Within r2SCAN+rVV10, monoclinic MgMoSe$_{4}$ [C2/c, #15] (biaxial ε$_{∥}$ = +3%, (010) plane) is found to have a longest distance from Mo to its first shell of neighbours of 2.800 Å and a strain normal to the (010) plane of -3.100 %.
orthorhombic Co$_{2}$Mo [Cmcm, #63] (at 15 GPa) was studied in DFT (r2SCAN), where its longest distance from Mo to its first shell of neighbours equals 2.554 Å and its change in volume equals -4.699 %.